cubic yttrium sesquioxide, Sc_Y defect, charge +1, spin 1/2, on the Y site with 6 O at a mean 2.28 Å, about C1 symmetry, nucleus: Y with 6 O at 2.16 to 2.64 Å, 2.64 Å from the atom with the most spin by hybrid DFT (HSE06) (remark: the isotropic part lacks core polarization) → smallest-magnitude principal value of the ⁸⁹Y hyperfine tensor 5.62 MHz, ⁸⁹Y hyperfine A-tensor eigenvalue of second-largest magnitude 10.8 MHz, largest-magnitude principal value of the ⁸⁹Y hyperfine tensor 10.9 MHz